Relaxed structures from a DFT study of interstitial H near the interface of amorphous Al2O3 on monolayer WSe2

They can include metastable forms and reference structures, such as a clean host or a free molecule. Learned potentials proposed many of the starting structures, and made any amorphous part.

A periodic cell (Al128H17O200Se64W32, charge -1), relaxed in HSE06+D3(BJ):
441
Lattice="13.1978 11.4296 0 -13.1978 11.4296 0 0 0 19.3007" pbc="T T T"
Se 0.669 0.937 1.627
Se -4.292 3.813 1.622
Se 2.301 3.798 1.598
Se -5.93 6.647 1.577
Se 3.96 6.64 1.569
Se 7.268 6.645 1.59
Se -2.64 6.678 1.625
Se 0.645 6.66 1.606
Se -10.9 9.52 1.573
Se -7.591 9.525 1.559
Se -4.282 9.528 1.584
Se -0.997 9.534 1.599
Se 2.299 9.522 1.574
Se 5.608 9.523 1.562
Se 8.915 9.522 1.588
Se -9.243 12.382 1.588
Se -5.932 12.391 1.595
Se -2.638 12.391 1.629
Se 0.667 12.372 1.627
Se 3.952 12.382 1.585
Se 7.265 12.387 1.587
Se 10.561 12.385 1.621
Se -7.586 15.226 1.603
Se -4.295 15.248 1.641
Se 2.297 15.225 1.599
Se 5.608 15.224 1.594
Se -2.645 18.107 1.641
Se 0.64 18.086 1.613
Se 3.955 18.068 1.563
Se -1 20.958 1.602
Se -1.003 3.835 1.658
Se -1.006 15.265 1.669
W 2.314 5.705 3.241
W 5.607 5.709 3.245
W -9.24 8.552 3.203
W -5.948 8.562 3.214
W 0.658 8.575 3.242
W 3.957 8.555 3.208
W 7.249 8.564 3.222
W -10.875 11.416 3.248
W -7.591 11.425 3.232
W 2.321 11.418 3.247
W 5.607 11.427 3.228
W 8.898 11.424 3.25
W 2.316 17.131 3.241
W 5.608 17.137 3.234
W 0.658 20.005 3.244
W -2.651 2.857 3.281
W 0.666 2.856 3.274
W -4.294 5.717 3.265
W -0.998 5.73 3.287
W -2.643 8.58 3.259
W -4.299 11.423 3.255
W -0.986 11.425 3.271
W 12.211 11.423 3.268
W -9.245 14.281 3.254
W -5.944 14.282 3.271
W -2.652 14.288 3.294
W 0.666 14.285 3.281
W 3.952 14.281 3.251
W 7.256 14.281 3.258
W -4.297 17.149 3.283
W -1.001 17.158 3.298
W -2.644 20.011 3.269
Se 0.677 0.941 4.903
Se -4.307 3.809 4.925
Se -0.99 3.81 4.933
Se 2.315 3.812 4.919
Se -5.956 6.677 4.891
Se -2.654 6.686 4.924
Se 0.677 6.672 4.898
Se 3.959 6.665 4.883
Se 7.237 6.682 4.904
Se -10.862 9.497 4.874
Se -7.606 9.507 4.859
Se -4.321 9.506 4.881
Se -0.985 9.521 4.911
Se 2.331 9.499 4.876
Se 5.59 9.514 4.862
Se 8.874 9.514 4.886
Se -9.23 12.37 4.901
Se -5.953 12.366 4.907
Se -2.652 12.363 4.922
Se 0.679 12.369 4.907
Se 3.97 12.372 4.899
Se 7.245 12.372 4.9
Se 10.544 12.367 4.914
Se -7.601 15.239 4.912
Se -4.309 15.237 4.941
Se -0.989 15.239 4.944
Se 2.32 15.24 4.922
Se 5.602 15.239 4.902
Se -2.654 18.12 4.939
Se 0.682 18.102 4.898
Se 3.965 18.092 4.877
Se -0.982 20.954 4.915
H 1.412 18.905 7.037
H 1.451 7.591 7.071
H -11.507 11.19 7.141
H 1.726 11.207 7.189
H -3.636 6.256 7.444
H -3.646 17.665 7.448
O -0.845 12.032 7.704
O 12.328 12.02 7.694
H -5.754 8.495 7.756
H 7.429 8.462 7.784
O -6.228 9.339 7.798
O 6.956 9.308 7.81
O 9.703 10.249 7.798
O -3.473 10.277 7.781
O -11.725 10.543 7.818
O 1.404 2.207 7.908
O -3.724 5.447 7.945
O 1.497 10.559 7.861
O 1.418 13.65 7.941
O -3.739 16.856 7.948
O 1.358 7.643 8.03
O 1.341 19.022 7.995
O -6.314 6.122 8.143
Al -2.556 11.834 8.076
Al 10.621 11.801 8.078
O 4.23 18.917 8.115
O 6.872 6.122 8.166
O 4.236 7.498 8.162
O -4.085 12.567 8.223
O 9.107 12.56 8.214
O -1.499 3.281 8.345
O -1.155 6.047 8.345
O 6.598 11.838 8.282
O -6.576 11.863 8.31
O -6.121 14.812 8.318
O 7.094 14.815 8.322
O -1.041 8.991 8.361
Al -5.156 10.876 8.38
Al 8.016 10.858 8.387
O -8.91 13.351 8.388
O 4.298 13.356 8.413
O -1.514 14.684 8.373
O -1.173 17.451 8.353
O -1.059 20.391 8.373
Al -0.225 2.176 8.451
O 4.399 4.715 8.526
Al -7.879 8.921 8.491
Al 5.328 8.923 8.548
Al -0.211 13.609 8.479
O 4.417 16.147 8.529
O -8.97 10.291 8.59
Al -0.178 10.582 8.627
Al -0.198 21.991 8.604
Al -0.308 7.417 8.748
O 4.228 10.286 8.651
Al -7.817 14.71 8.698
Al 5.399 14.712 8.709
Al -0.312 18.816 8.747
Al -2.253 4.771 8.839
Al -5.239 4.962 8.819
Al -2.272 16.18 8.847
Al -5.253 16.381 8.828
Al 5.368 6.284 8.918
Al 5.378 17.721 8.893
Al -8.142 11.831 8.976
Al 5.059 11.833 9.004
Al 2.748 7.334 9.096
Al 10.57 9.424 9.09
Al -2.61 9.452 9.07
Al -10.585 13.432 9.071
Al 2.628 13.434 9.101
Al -4.93 13.763 9.107
Al 8.304 13.779 9.106
Al 2.743 18.738 9.052
Al -10.744 10.271 9.354
Al 2.459 10.275 9.411
O -3.858 3.721 9.54
O -3.881 15.129 9.545
O -1.83 11.033 9.661
O 11.356 11.013 9.656
O -7.266 8.01 9.824
O 2.31 5.832 9.862
O 5.944 8.011 9.885
O -3.407 8.209 9.903
O 2.343 17.251 9.871
O -3.441 19.63 9.94
O -10.484 11.897 10.003
O 2.724 11.904 10.047
O 0.739 21.503 10.025
O 0.736 10.078 10.061
O -4.818 10.462 10.109
O 8.313 10.46 10.109
O -0.042 1.719 10.212
Al 3.598 4.591 10.184
O -0.031 13.144 10.24
Al 3.638 16.017 10.201
O 2.897 20.095 10.201
O 2.897 8.669 10.269
O 2.469 3.172 10.418
O 2.487 14.607 10.443
O 0.132 7.419 10.492
O -7.911 14.774 10.512
O 5.29 14.805 10.526
O 0.181 18.826 10.471
O -5.454 13.137 10.631
O 7.758 13.155 10.615
O 4.939 17.333 10.645
O -5.592 5.014 10.658
O -2.542 5.516 10.662
O 4.907 5.878 10.65
O -8.1 12.028 10.718
O 5.11 12.058 10.743
O -5.605 16.426 10.667
O -2.567 16.928 10.666
Al 1.007 5.955 11.118
Al -4.652 8.945 11.132
Al 11.956 12.149 11.141
Al 1.039 17.367 11.128
Al -3.959 4.449 11.25
Al 8.543 8.985 11.193
Al -1.236 12.139 11.168
O 0.056 4.439 11.252
Al -2.488 7.252 11.307
Al -3.968 15.853 11.25
O 0.07 15.858 11.269
Al -2.521 18.667 11.322
Al 0.002 9.199 11.423
Al -4.628 11.69 11.447
Al 8.59 11.691 11.446
Al 0.014 20.604 11.37
Al 0.887 2.769 11.504
Al -7.438 7.638 11.495
Al -7.044 13.202 11.521
Al 6.198 13.217 11.538
Al 0.921 14.19 11.521
Al 5.762 7.656 11.552
O 10.255 12.419 11.611
Al -7.19 16.134 11.575
Al 6.033 16.159 11.589
O -1.725 8.848 11.732
Al -9.684 12.018 11.651
Al 3.54 12.027 11.693
O -2.956 12.343 11.655
O -1.678 20.225 11.712
O -4.107 7.439 11.988
O -6.284 8.903 12.017
Al 3.007 20.087 11.992
Al 3.008 8.659 12.069
O 6.908 8.924 12.117
O -4.114 18.898 12.057
O -2.754 3.492 12.165
Al -1.465 4.724 12.176
O -2.76 14.885 12.162
Al -1.465 16.122 12.178
O -0.571 22.246 12.226
O -0.56 10.82 12.263
O 9.228 10.144 12.371
O -9.59 10.342 12.387
O 2.012 6.18 12.476
O -4.115 10.073 12.49
O 3.619 10.354 12.456
O -6.131 11.832 12.539
O 7.077 11.881 12.528
O -11.341 12.416 12.525
O 1.863 12.437 12.545
O 2.036 17.604 12.495
O 1.331 20.279 12.543
O -0.625 1.845 12.62
O -6.752 6.343 12.635
O 6.437 6.317 12.643
O -8.808 7.776 12.618
O 1.322 8.853 12.598
O -0.652 13.252 12.642
O -6.598 14.662 12.611
O 6.607 14.7 12.63
O -1.511 6.47 12.671
O 4.399 7.756 12.671
O -1.534 17.865 12.668
O -8.908 13.281 12.78
O 4.29 13.304 12.818
O 4.523 4.704 12.984
Al 10.89 9.999 13.04
O 4.529 16.18 13.006
O 1.779 3.44 13.054
O -4.469 5.09 13.112
Al -2.359 9.987 13.09
O 1.798 14.872 13.074
O -4.47 16.501 13.111
Al -5.096 6.73 13.162
Al -2.6 13.331 13.224
Al 10.586 13.356 13.194
Al -5.112 18.136 13.187
Al 0.299 0.497 13.467
Al 0.321 11.929 13.488
Al -5.819 9.64 13.596
Al 2.606 5.078 13.694
O 8.737 13.611 13.737
Al 2.657 16.51 13.719
O -0.971 4.275 13.819
Al 5.012 6.348 13.814
Al 7.114 9.543 13.784
O -4.467 13.606 13.775
O -0.97 15.681 13.826
Al 5.009 17.877 13.792
Al -10.477 13.366 13.871
Al 2.739 13.388 13.898
Al -8.015 14.589 13.882
Al 5.207 14.615 13.9
Al -5.271 15.155 13.851
Al 7.958 15.173 13.889
O -2.407 11.503 14.045
O 10.867 11.513 14.021
Al -9.244 10.371 14.113
Al -5.698 12.412 14.124
Al 7.536 12.391 14.126
Al 3.92 10.398 14.202
Al -1.373 7.066 14.308
O -5.291 8.026 14.345
Al 1.204 8.971 14.349
Al -1.38 18.494 14.282
Al 1.193 20.399 14.278
Al 0.476 3.532 14.375
O 7.773 7.939 14.417
O -2.207 8.685 14.396
Al 0.499 14.984 14.381
O -2.209 20.114 14.36
O -7.613 9.964 14.594
O 5.543 9.948 14.687
O 0.499 10.555 14.714
O 7.94 10.799 14.713
O 0.504 21.973 14.683
O 0.943 1.848 14.84
O 3.557 6.158 14.764
O -10.304 9.09 14.82
O -5.27 10.863 14.781
O -9.878 11.867 14.842
O 0.91 13.289 14.847
O -6.662 15.7 14.795
O 6.555 15.724 14.838
O 3.591 17.602 14.827
O 3.648 3.17 14.921
O 2.9 9.096 14.874
O 3.298 11.911 14.896
O -7.077 13.21 14.889
O 6.159 13.213 14.897
O 3.667 14.653 14.941
O 0.22 19.08 14.927
O -2.233 2.316 14.953
O 1.41 4.884 15.042
O 0.227 7.634 14.971
O -2.197 13.733 14.983
O 1.414 16.345 15.029
Al -2.004 4.052 15.291
Al -1.971 15.479 15.314
O -2.138 5.922 15.436
O -7.342 6.973 15.424
O -2.06 17.364 15.467
O 5.84 6.66 15.584
Al -2.583 12.069 15.725
Al 10.643 12.07 15.698
O -3.828 4.153 15.871
O -3.741 15.607 15.91
Al -5.628 7.643 16.08
Al -2.61 8.937 16.145
Al -2.615 20.391 16.096
O -0.423 3.601 16.217
Al 7.629 7.604 16.18
O 8.905 12.6 16.307
O -0.365 15.046 16.251
Al 4.432 17.864 16.33
Al 4.223 6.385 16.359
Al -7.421 10.169 16.366
O -4.246 12.643 16.409
Al -6.678 16.282 16.448
O -3.782 7.699 16.532
O -3.282 10.468 16.535
O 9.921 10.485 16.501
Al 0.205 10.571 16.543
Al -4.965 10.924 16.532
Al 8.193 10.854 16.479
O -0.99 11.915 16.532
O 12.26 11.971 16.514
Al 6.647 16.094 16.54
O -3.729 19.116 16.515
Al 0.207 22.023 16.506
Al -3.553 5.918 16.646
Al -10.153 8.953 16.632
Al 5.652 9.962 16.568
Al -9.985 11.933 16.609
Al 0.189 13.267 16.628
Al 0.316 1.88 16.662
Al 3.564 3.439 16.683
Al 0.85 4.812 16.704
H 4.913 8.491 16.732
Al 3.114 8.894 16.729
Al 3.153 11.993 16.674
Al 6.063 13.126 16.666
Al -7.127 13.233 16.664
Al 3.658 14.949 16.704
Al 0.921 16.276 16.71
Al -3.491 17.338 16.671
Al 0.192 19.256 16.745
Al 0.264 7.805 16.804
O -6.019 9.23 16.809
O 7.274 9.216 16.819
O -5.431 5.972 16.854
O -1.019 9.05 16.905
O -9.119 10.38 16.933
Al 8.939 14.208 16.946
O -5.365 17.379 16.912
O -1.028 20.528 16.865
O 4.745 4.75 16.989
O 1.371 9.221 16.985
Al -4.29 14.287 16.989
O 4.896 16.244 16.983
O 1.359 20.607 16.968
O 3.942 10.483 17.088
O 6.546 11.503 17.052
O -6.608 11.609 17.052
O -11.682 11.921 17.064
O 1.446 12.008 17.096
O -8.885 13.282 17.13
O 4.326 13.331 17.144
O 7.139 14.487 17.224
O -6.092 14.604 17.17
O 1.939 3.521 17.291
O 3.095 7.251 17.287
O 3.756 19.031 17.337
O 2.114 15.204 17.393
O 0.237 6.225 17.463
O 0.365 17.723 17.451
O -2.71 5.433 18.112
H -1.793 5.732 18.121
O -3.013 2.819 18.168
O -3.067 14.315 18.243
O -2.647 16.91 18.154
H -1.729 17.197 18.169
H -1.439 2.33 18.311
H -2.823 3.776 18.329
H -1.519 13.797 18.334
O -0.445 2.17 18.388
O -0.526 13.602 18.38
H -2.846 15.264 18.4
H -0.094 2.89 18.923
H -0.14 14.316 18.898
